Calculations on RhSc on amorphous HfO2 with r2SCAN (remark: a learned potential made the glass) yield a metal work function after separation from the dielectric of 3.169 eV and an unrelaxed W_ad of 3.598 J/m².

Calculations on the largely disordered CuNb/a-Al2O3 interface, with 7 interfacial O atoms per nm² with r2SCAN (remark: a learned potential made the glass) yield a metal work function after separation from the dielectric of 4.669 eV.

Calculations on the tin/a-ZrO2 interface with r2SCAN (remark: a learned potential made the glass) yield a metal work function after separation from the dielectric of 4.193 eV and an unrelaxed W_ad of 0.521 J/m².

With r2SCAN, we obtain for the largely disordered TcY/a-ZrO2 interface, with 2 interfacial O atoms per nm² (remark: a learned potential made the glass) a metal work function after separation from the dielectric of 3.281 eV and an unrelaxed W_ad of 4.315 J/m².

With r2SCAN, we obtain for the cadmium/a-Al2O3 interface (remark: a learned potential made the glass) a metal work function after separation from the dielectric of 3.885 eV and an unrelaxed W_ad of 0.479 J/m².

With r2SCAN, we obtain for the MgSi3/a-HfO2 interface (remark: a learned potential made the glass) a metal work function after separation from the dielectric of 3.698 eV and an unrelaxed W_ad of 2.300 J/m².

Calculations on Ti3Fe on amorphous ZrO2 with r2SCAN (remark: a learned potential made the glass) yield a metal work function after separation from the dielectric of 3.557 eV and an unrelaxed W_ad of 4.353 J/m².

With r2SCAN, we obtain for largely disordered Zr3Ni on amorphous Al2O3 with 4.5 O/nm² between them (remark: a learned potential made the glass) a metal work function after separation from the dielectric of 3.459 eV.

Calculations on crystalline Hf3ZrC4 on amorphous ZrO2 with r2SCAN (remark: a learned potential made the glass) yield a metal work function after separation from the dielectric of 3.946 eV and an unrelaxed W_ad of 2.062 J/m².

With r2SCAN, we obtain for crystalline Al3Tc on amorphous ZrO2 (remark: a learned potential made the glass) a metal work function after separation from the dielectric of 4.284 eV and an unrelaxed W_ad of 2.459 J/m².

Calculations on crystalline Rh3Hf on amorphous ZrO2 with 2 O/nm² between them with r2SCAN (remark: a learned potential made the glass) yield a metal work function after separation from the dielectric of 4.719 eV and an unrelaxed W_ad of 3.755 J/m².

Calculations on the largely disordered BeTa/a-HfO2 interface, with 4.5 interfacial O atoms per nm² with r2SCAN (remark: a learned potential made the glass) yield a metal work function after separation from the dielectric of 4.530 eV.